First-principles data

## (100)-oriented Th3P4-type La3Se4 surface, terminated by half a layer of Se, with 2 La beneath
r2SCAN+rVV10 results
work function φ: 2.53 eV

## Sc3AlO in Cmcm, (001) surface, ending in ScAl over Sc
r²SCAN results
work function φ: 3.82 eV

## (110)-oriented cubic HfZr3O surface in Pm-3m, terminated by half a layer of Zr, with HfZrO beneath
r²SCAN results
work function φ: 3.45 eV

## (001)-oriented orthorhombic Y3SiS2 surface in Immm, YS-terminated, with YSi beneath
r²SCAN results
work function φ: 2.31 eV

## (100)-oriented cubic FePd7 surface in Fm-3m, terminated by 4 Pd, with FePd3 beneath
r²SCAN results
work function φ: 4.90 eV

## (001)-oriented orthorhombic Ti3SiN surface in Cmcm, Ti-terminated, with N beneath
r²SCAN results
work function φ: 3.56 eV

## (001)-oriented tetragonal Sr2As surface in I4/mmm, terminated by half a layer of Sr, with As beneath
r2SCAN+rVV10 results
work function φ: 2.80 eV

## (001)-oriented triclinic Bi6MgNb3O18 surface in P1, O-terminated, with O and Nb2O beneath
r²SCAN results
work function φ: 6.62 eV

## Ni2Ta9S6 in P-62m, (11-20) surface, ending in half a plane of S over TaS (out of Ta2S), 2 Ta, half a plane of S and Ta
r²SCAN results
work function φ: 4.21 eV

## (101)-oriented orthorhombic Sr3Al2Sn2 surface in Immm, Al-terminated, with Al beneath
r²SCAN results
work function φ: 3.68 eV

## Ti3WB4 in Pm, (100) surface, ending in TiB over Ti
r²SCAN results
work function φ: 3.54 eV

## TiGeSb in P4/nmm, (101) surface, ending in Sb over Ge
r²SCAN results
work function φ: 4.71 eV

## (201)-oriented monoclinic Y4Co2InGe4 surface in C2/m, Y-terminated, with Ge beneath
r²SCAN results
work function φ: 3.04 eV

## (110)-oriented cubic V3Al2C surface in P4132, terminated by 2 V, with 2 Al beneath
r²SCAN results
work function φ: 4.34 eV

## (0001)-oriented hexagonal SrHgSn surface in P63mc, terminated by half a layer of Sr, with Sn beneath
r²SCAN results
work function φ: 2.39 eV

## (100)-oriented tetragonal NbSiP surface in P4/nmm, NbSiP-terminated, with NbSiP beneath
r²SCAN results
work function φ: 4.58 eV

## (0001)-oriented rhombohedral Mg2Rh3Sb2 surface in R3m, Sb-terminated, with Rh beneath
r²SCAN results
work function φ: 4.76 eV

## (001)-oriented orthorhombic VSn2 surface in Fddd, terminated by 2 Sn, with Sn and 2 V beneath
r²SCAN results
work function φ: 4.56 eV

## (101)-oriented D022 NbAl3 surface, Al-terminated, with Al and Nb beneath
r²SCAN results
work function φ: 3.78 eV

## KCu4As2 in R-3m, (10-11) surface, ending in As over Cu
r²SCAN results
work function φ: 4.03 eV

## Sc4Pd2CuGa in R-3m, (0001) surface, ending in Sc over Pd
r²SCAN results
work function φ: 2.64 eV

## (311)-oriented tetragonal Sc2TiRh5B2 surface in P4/mbm, terminated by half a layer of Rh, with ScRhB beneath
r²SCAN results
work function φ: 4.18 eV

## (110)-oriented cubic YCu4Au surface in F-43m, YCu2Au-terminated, with 2 Cu beneath
r²SCAN results
work function φ: 3.39 eV

## (101)-oriented tetragonal Sc2HfAlC surface in P4/mmm, terminated by half a layer of ScHf, with ScAlC beneath
r²SCAN results
work function φ: 3.55 eV

## (10-11)-oriented trigonal La9In3C2 surface in P-3m1, La6C2-terminated, with La3In3 beneath
r²SCAN results
work function φ: 2.93 eV

## CuCrZrS4 in Imma, (011) surface, ending in half a plane of Cr over Cu
r²SCAN results
work function φ: 4.99 eV

## (010)-oriented monoclinic Ca4IrGa surface in C2/c, terminated by 2 Ca, with Ga beneath
r²SCAN results
work function φ: 2.92 eV

## (100)-oriented monoclinic Ag3CrF7 surface in Cm, terminated by half a layer of F, with 2 F and F beneath
r²SCAN results
work function φ: 7.16 eV

## HfMnSi in Pnma, (100) surface, ending in Mn over Si
r²SCAN results
work function φ: 4.26 eV

## (0001)-oriented trigonal CaAgAu2Ga2 surface in P-3m1, AuGa-terminated, with Ag beneath
r²SCAN results
work function φ: 4.55 eV

## (101)-oriented tetragonal Bi2Cu2O2TeSe surface in P4mm, Te-terminated, with O beneath
r²SCAN results
work function φ: 4.38 eV

## (010)-oriented triclinic Er4Pt9Al24 surface in P-1, Al-terminated, with PtAl beneath
r²SCAN results
work function φ: 4.36 eV